{"formula": "MnNa2O2", "sg": "Immm, no. 71", "xc": "DFT (r2SCAN)", "calculated energy band gap [eV]": 1.38}
{"formula": "Li3PSe4", "sg": "P-43m, no. 215", "xc": "HSEsol", "calculated energy band gap [eV]": 3.11}
{"formula": "Zr2HfSe4S2", "sg": "P3m1, no. 156", "xc": "hybrid DFT (HSE06)", "calculated energy band gap [eV]": 0.95}
{"formula": "Al9Mo", "sg": "P6_3/m, no. 176", "xc": "DFT (r2SCAN)", "calculated energy band gap [eV]": 0.00}
{"formula": "GaBi3PoTe4", "sg": "P3m1, no. 156", "xc": "r²SCAN+D4", "calculated energy band gap [eV]": 0.39}
{"formula": "PI4Cl3", "sg": "P2_1/m, no. 11", "xc": "hybrid DFT (HSE06)", "calculated energy band gap [eV]": 2.33}
{"formula": "MgSO3·5H2O", "sg": "P1, no. 1", "case": "NM calculation", "xc": "r²SCAN+rVV10", "calculated energy band gap [eV]": 5.22}
{"formula": "Ni3Co3W2", "sg": "P6_3/mmc, no. 194", "xc": "DFT (r2SCAN)", "calculated energy band gap [eV]": 0.00}